Calculated properties

Al2B (P63/mmc, #194) was studied in DFT (r2SCAN) (remark: doubtful), where its density of states within about 0.2 eV of the Fermi energy equals 0.381 states/eV per atom.

Within DFT (r2SCAN), BaLaZn3In (P3m1, #156) is found to have a density of states within about 0.2 eV of the Fermi energy of 0.722 states/eV per atom.